First-principles data

Task: estimate the r2SCAN result for a N-on-O substitution next to a N-on-O substitution in monoclinic HfO2 (charge +1, at a 3-fold site of O, C1 symmetry, local vibrational mode: the only one, mainly a stretch of N-N) (remark: its lab check passed, but had no case like this).
Answer: isotope shift of the harmonic wavenumber (¹⁵N in place of ¹⁴N at both of the defect's N) -37.1 cm-1

Q: What does RPBE on rescaled rev-vdW-DF2 geometries give for substitutional P at a top-layer Si site of the Si/Ti-terminated Ti5Si3(0001) surface (remark: the same calculation in rev-vdW-DF2 missed its lab check on pure metals)?
A: The substitution energy (P taken from gaseous PH3 minus 3/2 H2, Si returned to solid Si) is -1.31 eV and the segregation energy (from the like site 5.1 Å deep, negative if this site is favored) is -0.56 eV.

Q: What does HSE06 (partly with r2SCAN force constants) + T-matrix and Boltzmann transport give for a B-on-Mg substitution in B1 MgO (-1 charge state, B displaced from the lattice site on relaxation, without phonon–carrier scattering) (remark: the same calculation in r2SCAN missed its lab check on dopants that give free carriers; the defect's scattering is probably a little low)?
A: The lattice thermal conductivity at 300 K (1e17 defects/cm³) is 54.8 W/(m K), the lattice thermal conductivity at 300 K (1e18 defects/cm³) is 54.5 W/(m K), the lattice thermal conductivity at 300 K (1e19 defects/cm³) is 51.5 W/(m K), the lattice thermal conductivity at 300 K (1e20 defects/cm³) is 37.1 W/(m K) and the lattice thermal conductivity at 300 K (1e21 defects/cm³) is 16.1 W/(m K).

Q: What does HSE06 ΔSCF on r2SCAN+rVV10 geometries give for a Zr atom (bonded to 3 N and 5 C, and to O of the surface) of intact adsorbed ZrCp(NMe2)3 on bare, unpassivated amorphous InGaZnO4 (adsorbed at an areal density of 0.86/nm²) (remark: not checked against measurements; one small patch, and a learned potential made the glass; at best metastable, as a reacted form is lower; less sure for a transition metal in a compound)?
A: The core-level Zr 3d5/2 binding-energy shift (relative to Zr bonded to 3 N and 5 C in gaseous ZrCp(NMe2)3) is 1.44 eV.